PBEsol on HSE06 geometries gives Al-site Ti paired with Al-site Hf in 2H-AlN (charge -1, spin 3/2, about C1 symmetry, nucleus: Al with 4 N at 1.80 to 1.91 Å, 3.2 Å from the atom with the most spin) (remark: the ground state is unsure) a ²⁷Al nuclear quadrupole coupling constant (NQCC) of 4.20 MHz and an atomic spin population (Voronoi partitioning) of 0.017 electrons.
PBEsol on HSE06 geometries gives Al-site Au in α-Al$_{2}$O$_{3}$ (R$\bar{3}$c) (charge 0, spin 1, about C3 symmetry, nucleus: Al with 6 O at 1.82 to 1.99 Å, 3.25 Å from the atom with the most spin, mean of 3 alike) a ²⁷Al nuclear quadrupole coupling constant (NQCC) of -3.30 MHz and an atomic spin population (Voronoi partitioning) of 0.001 electrons.
DD-PBE0 on HSE06 geometries gives Hf-site W paired with Hf-site Al in ordered Hf$_{0.5}$Zr$_{0.5}$O$_{2}$ (Pc) (polar orthorhombic phase, Hf and Zr in alternate (001) planes, charge 0, spin 1/2, about C1 symmetry, nucleus: Al with 6 O at 1.89 to 2.13 Å, part of the defect, 3.76 Å from the atom with the most spin) (remark: the sign means little, as η is near 1) a ²⁷Al nuclear quadrupole coupling constant (NQCC) of 2.86 MHz.